SbBN2 (Pmma, orthorhombic); rev-vdW-DF2; calculated band gap 0.00 eV